initially unpassivated ruthenium (0001) surface with sulfur adsorbed to an areal density of 11.9 atoms/nm², removal of one surface atom as Ru(g), surface unit cell of 0.76 nm²; rev-vdW-DF2//r2SCAN+rVV10 (remark: not checked against measurements; a rebuilt layer, which a real surface needn't reach; an upper bound); removal energy (at the easiest site found, with any ligands taken from the surface) 7.59 eV
amorphous InGaZnO₄ with a low mass density of 4.75 g cm⁻³, In atom (bonded to 5 O at 2.05 to 2.60 Å), quenched structure 7, no defects; HSE06 on r2SCAN geometries (remark: such values missed their lab check, which had only other elements; a learned potential made the glass); quadrupole coupling C_Q of ¹¹⁵In -149 MHz
surface reaction BHBr₂_ads → BHBr_ads + Br_ads on single-crystal Mo(110); rev-vdW-DF2 (remark: not checked against measurements); reaction energy (each species adsorbed separately) -1.13 eV
α-quartz SiO2 (P3221), interstitial H next to interstitial O, net spin 0 μB at charge +1 and 1 μB at charge 0, in a metastable form at charge 0; DD-r2SCAN (remark: a lower electronic state was found; one vibration describes it poorly; such barriers missed their lab check, and real ones can be far lower); Marcus capture barrier (electron capture at charge +1) 0.21 eV; classical capture barrier from the configuration-coordinate curves (hole capture at charge 0) 0.04 eV; Marcus capture barrier (hole capture at charge 0) 0.09 eV
AlH(CH₃)₂Cl* + Rh(CO)₂* → Rh(CH₃)(CO)₂* + AlH(CH₃)Cl* on RhAl(110) (Al/Rh termination); harmonic transition-state theory on optB88-vdW//rev-vdW-DF2 (remark: the same calculation in rev-vdW-DF2 missed its lab check on barriers; the barrier may be far too high, as the path may not begin at the reactant's lowest pose); log10 of the backward rate constant in s⁻¹ (300 °C, per site at unit coverages) 3.2
amorphous HfO₂ surface with an OH density of 6.7 nm⁻², benzenethiol adsorbed, 1.19 nm² surface unit cell; transition-state theory on r2SCAN+rVV10 (remark: not checked against measurements; one patch of a glass that a learned potential made); Arrhenius activation energy of molecular desorption (250 °C) 0.94 eV; log10 of the prefactor of molecular desorption in s⁻¹ (250 °C) 17.6; log10 of the rate constant of molecular desorption in s⁻¹ (150 °C) 6.3; log10 of the rate constant of molecular desorption in s⁻¹ (250 °C) 8.5; log10 of the rate constant of molecular desorption in s⁻¹ (350 °C) 9.9; log10 of the rate constant of molecular desorption in s⁻¹ (450 °C) 11.0
silicon (Si), pair made of an interstitial nitrogen atom and a substitutional germanium atom, charge 0, spin 1/2, about Cs symmetry, nucleus: Si with 1 N at 1.77 Å and 4 Si at 2.33 to 2.66 Å, 2.66 Å from the atom with the most spin; DD-PBE0 on HSE06 geometries; net spin on the atom (in its Voronoi cell) 0.026 electrons
gaseous P(O)H⁺, doublet, cation of: hydridooxophosphorus; ωB97X-D3(BJ); harmonic wavenumber (mode 1 of 3 in ascending order) 529 cm-1; harmonic wavenumber (mode 2 of 3 in ascending order) 1284 cm-1; harmonic wavenumber (mode 3 of 3 in ascending order) 2004 cm-1